First-principles data

The band of the rock of CH3 bonded to N (the highest in wavenumber of 3 such; one mode per cell) at the reacting site after the step O-H* + SiMe2(NMe2)2 → O-SiMe2(NMe2)* + HNMe2 on hydroxylated monoclinic HfO2(-111), with 2.3 terminal OH and 2.3 bridging OH per nm² (1.3 nm² cell) was studied in DFT-PBEsol (remark: not checked against measurements; the product may have lower forms), where its out-of-plane IR intensity per cell equals 3.1 km/mol.
Within r²SCAN+rVV10, the band of the rock of CH3 bonded to Si (the highest in wavenumber of 3 such; 2 modes per cell) at the reacting site after the step O-H* + SiMe3(NMe2) → O-SiMe2(NMe2)* + CH4 on a-SiO2 surface at a coverage of 4.1 OH/nm² (1.5 nm² per periodic cell) (remark: not checked against measurements; one small patch, and a learned potential made the glass; noisy force constants; the product may have lower forms) is found to have an out-of-plane IR intensity per cell of 30 km/mol.
Within rev-vdW-DF2, the band of the antisymmetric As-Cl stretch of Cl bonded to As (one mode per cell) at the reacting site after the step AsCl3(g) → AsCl2* + Cl* (at the two atoms of one dimer (bare Si and bare Si)) on Si(001)-(2×1) surface terminated with chlorine except at the reaction site (2.4 nm² per periodic cell) (remark: not checked against measurements; the product may have lower forms) is found to have an out-of-plane IR intensity per cell of 0.9 km/mol.
Within rev-vdW-DF2, the band of the bend of NH bonded to two Si (the higher in wavenumber of 2 such; one mode per cell) at the reacting site before the step N-H* + Hf(NEtMe)4 → N-Hf(NEtMe)3* + HNEtMe on β-Si3N4(0001) with 6.0 NH2/nm² and 6.0 NH/nm² (1.5 nm² per periodic cell) (remark: not checked against measurements) is found to have an out-of-plane IR intensity per cell of 13 km/mol.
Within rev-vdW-DF2, the band of the O-H stretch of hydrogen-bonded OH bonded to two Al (2 modes per cell) at the reacting site before the step O-H* + HfCl4 → O-HfCl3* + HCl on hydroxyl-covered (0001) face of alpha-Al2O3 with 15.3 bridged OH groups/nm² (1.4 nm² per periodic cell) (remark: not checked against measurements) is found to have an out-of-plane IR intensity per cell of 0.4 km/mol.